Calculated properties

crystal	space group	system	functional	remark	result
amorphous phase of In-Ga-Zn-O with 1:3:6 cation stoichiometry	-	O atom (bonded to 2 Ga and 1 Zn; 2.78 Å from the defect) at interstitial H (charge -1; as H on metal; nearest metals Ga at 1.6 Å, In at 2.4 Å, Zn at 2.9 Å, Ga at 2.9 Å and Ga at 3.0 Å)	HSE06 on r2SCAN geometries	such values missed their lab check; a learned potential made the glass; usually not the lowest form at this charge	NQCC C_Q for ¹⁷O 5.58 MHz
C54 TiSi₂ (011) twin boundary with Mo substituting for Si	-	0.88 solute atoms nm⁻², cell setting with a shortest and c longest	DFT (r2SCAN)	-	minimum Mo-Si distance 2.46 Å; minimum Mo-Ti distance 2.55 Å; net atomic charge of the Mo solute from Bader analysis -0.15 e; solute-induced expansion normal to the boundary (relative to the clean boundary) 0.04 Å
gas-phase reaction YCl3(NH3) → YCl3 + NH3	-	-	ωB97M-V//PBE0-D3(BJ)	not checked against measurements	bond dissociation enthalpy (BDE) at 298 K 142.7 kJ/mol; free energy change ΔG for the reaction at 298 K, 1 bar 104 kJ/mol; free energy change ΔG for the reaction at 500 K, 1 bar 76 kJ/mol; free energy change ΔG for the reaction at 700 K, 1 bar 48 kJ/mol
polar orthorhombic (Pca21) ZrO2 with Ce on 6.25% of the cation sites	-	clamped to the polar phase's (111) plane at +3% biaxial strain, in its own lowest orientation, one quasi-random Zr30Ce2O64 cell	r2SCAN+rVV10	-	unit-cell volume per cation site 35.55 Å³; average in-plane normal stress, (σ1 + σ2)/2, tension positive 8.0 GPa
hexagonal SrAu₅	P6/mmm	DFT-r2SCAN optimised crystal structure	r2SCAN + spin-orbit coupling	-	⟨vF⟩ 8.97 ×10⁵ m/s
amorphous phase of InGaZnO₄ (3 K/ps quench)	-	In atom (bonded to 6 O at 2.11 to 2.39 Å), pristine structure from quench run 3	r2SCAN with semicore states	such values missed their lab check, which had only other elements; a learned potential made the glass; the sign means little, as η is near 1	quadrupole coupling constant C_Q of ¹¹⁵In 220 MHz
reaction of water with Si(CH₂SiH₃)₂(OH)–CH₂SiH₃ (model compound for SiC or SiCO) that cleaves the Si–C linkage in aqueous solution	-	direct pathway with no adduct intermediate, in pure water, 3 extra water molecules treated explicitly	ωB97M-V/C-PCM//B3LYP-D4	this method missed its lab check	activation free energy at 25 °C (largest rise from the reactants or any earlier minimum) 187.0 kJ/mol; log10 of the per-bond transition state theory rate in s⁻¹ at 25 °C in pure H2O -20.0
α-quartz SiO2(0001) with 9.7 geminal silanols per nm²	-	etch step (*O)SiCl3 + HF(g) → *OH + SiCl3F(g) (HF breaking the last Si-O back bond; once the site has reacted with 1 HCl), 1.44 nm² cell	transition-state theory on HSE06-D3(BJ)//r2SCAN+rVV10 with a CCSD(T) cluster correction	r2SCAN+rVV10 missed its lab check on barriers; a higher saddle may lie on the way	log₁₀ of the barrier-crossing rate (s⁻¹ per free site) from the gas phase at 25 °C and 1 Torr -17.0; log₁₀ of the barrier-crossing rate (s⁻¹ per free site) from the gas phase at 250 °C and 1 Torr -8.8; log₁₀ of the barrier-crossing rate (s⁻¹ per free site) from the gas phase at 600 °C and 1 Torr -4.3; common logarithm of the rate coefficient in s⁻¹ for crossing the barrier from the adsorbed state at 25 °C -13.5; common logarithm of the rate coefficient in s⁻¹ for crossing the barrier from the adsorbed state at 250 °C -2.8; common logarithm of the rate coefficient in s⁻¹ for crossing the barrier from the adsorbed state at 600 °C 2.9
clean molybdenum (110) surface	-	reaction Mo(MeCp)(CO)2(NO) → O* + C8H7MoNO2* (Mo(MeCp)(CO)2(NO) = dicarbonyl(methylcyclopentadienyl)(nitrosyl)molybdenum) at a full inhibitor layer of butanethiol (bound by BuSH → C4H9S* + ½ H2; 5.9 per nm²), less one molecule per cell,, 1.54 nm² surface unit cell, gas-phase pressure of 10 Pa	transition-state theory on rev-vdW-DF2//r2SCAN+rVV10	not checked against measurements; from a constrained structure, not a true saddle; the inhibitors move aside, over an unknown barrier; the rate leaves out the wait in a deeper state, so may be far too fast; the top may be a constrained point on the way into the layer; with estimated vibrations	Arrhenius activation energy of the surface reaction starting from the adsorbed state at 250 °C 1.17 eV; decadic logarithm of the rate coefficient in s⁻¹ for reaction out of the adsorbed state at 250 °C 0.8; log10 of the rate constant of the reverse reaction in s⁻¹ at 250 °C -31.7; log10 of the reactive sticking probability at 250 °C -14.8
amorphous Si₃N₄ surface with 4.3 NH₂ nm⁻² and 4.3 NH nm⁻²	-	reaction N-[C3H7Cl2Si]* + HfCp(NMe2)3 → N-Hf(C5H5)(NMe2)2* + [C3H7Cl2Si]NMe2 (HfCp(NMe2)3 = (cyclopentadienyl)tris(dimethylamido)hafnium) at a full inhibitor layer of trichloro(propyl)silane (bound by Si(nPr)Cl3 + H* → SiC3H7Cl2* + HCl; 2.6 per nm²), 1.16 nm² surface unit cell, gas-phase pressure of 10 Pa	transition-state theory on r2SCAN+rVV10	not checked against measurements; from a constrained structure, not a true saddle; its edge-sharing tetrahedra may be unusually reactive; one patch of a glass that a learned potential made; the slab has a lower form; with estimated vibrations	log10 of the frequency factor for reaction of the adsorbed molecule in s⁻¹ at 250 °C 11.0; decadic logarithm of the rate coefficient in s⁻¹ for reaction out of the adsorbed state at 250 °C -58.5
hexagonal molybdenum phosphide	P6̄m2	H at a vacancy trap on the P sublattice	DFT (r2SCAN)	not checked against measurements	log₁₀(N_vac/N_host) for a trapped H fraction of 0.5 at T = 100 °C -12.4; log₁₀(N_vac/N_host) for a trapped H fraction of 0.5 at T = 400 °C -7.3; log₁₀(N_vac/N_host) for a trapped H fraction of 0.5 at T = 800 °C -5.0
amorphous Ta₂O₅ surface with an OH density of 4.7 nm⁻²	-	reaction Hf(NO3)4 → Hf(NO3)3* + NO3* (with one of the surface's OH pulled off it and onto the Hf), 1.27 nm² surface unit cell, gas-phase pressure of 10 Pa	transition-state theory on HSE06-D3(BJ)//r2SCAN+rVV10	r2SCAN+rVV10 missed its lab check on sticking probabilities; one patch of a glass that a learned potential made; the product can fall back, so it assumes a further step that takes 1 s; the slab has a lower form; with estimated vibrations	lg(r_net / s⁻¹) per site, competing pathways excluded, T = 150 °C -5.9; lg(r_net / s⁻¹) per site, competing pathways excluded, T = 250 °C -4.7; lg(r_net / s⁻¹) per site, competing pathways excluded, T = 350 °C -3.9; lg(r_net / s⁻¹) per site, competing pathways excluded, T = 450 °C -3.6